| crystal | symmetry | system | theory | remark | result |
|---|---|---|---|---|---|
| TiB$_2$ | P6/mmm | migration of the Mn interstitial | optB86b-vdW on r2SCAN geometries | not checked against measurements; may not be converged with the cell's size | highest saddle-point energy along the Mn diffusion path relative to bulk Mn 8.46 eV |
| Hf | P6$_3$/mmc | migration of the Pd interstitial | RPBE on r2SCAN geometries | not checked against measurements | highest saddle-point energy along the Pd diffusion path relative to bulk Pd 1.76 eV |
| W | Pm-3n | migration of the Fe interstitial | PBEsol on r2SCAN geometries | not checked against measurements | highest saddle-point energy along the Fe diffusion path relative to bulk Fe 5.29 eV |